Computed values

* NaCl-type MgO with 8 Sr substituted for Mg per 16 formula units, one special quasirandom structure, stress-free: DFT-LDA (remark: not checked against measurements) energy relative to 0.5 rock-salt MgO + 0.5 rock-salt SrO 399.1 meV per formula unit